[PBEsol] GaAu2Ti (#225): density = 13.06 g/cm3, average nearest-neighbor distance ⟨dNN⟩ = 2.764 angstrom, lattice parameter along the a axis = 6.383 angstrom, ⟨dNN⟩ (Ga site, 8-fold coordination) = 2.764 angstrom
[evGW0@r2SCAN] ordered AlP0.4As0.2Sb0.4 (#160): computed E_gap = 1.05 eV
[HSE06] MgCa4Se5 (#166): computed E_gap = 3.03 eV
[rVV10] MgGeS2 (#186) (remark: without LO-TO splitting): highest phonon wavenumber at q = 0 (without LO–TO splitting) = 375 cm^-1
[r2SCAN] GaNb2C (#166): formation energy = -0.55 eV/atom
[PBEsol] CuAuZn2 (#123), on the lattice of Pt2AuCu: basal-plane ρλ = 7.946 10⁻¹⁶ Ω m², ρλ along the c-axis = 8.944 10⁻¹⁶ Ω m²
[r2SCAN] PdSe2F (#20), +3% uniaxial strain along [100]: lattice parameter along the a axis = 6.754 angstrom, lattice constant b = 7.814 angstrom, cell parameter along the c axis = 5.841 angstrom, density = 6.106 g/cm3, average nearest-neighbor distance ⟨dNN⟩ = 2.224 angstrom, shortest Se–X distance (X in the first shell) = 2.263 angstrom
[rVV10] InCl3 (#12): mean atomic volume = 26.8 Å^3/atom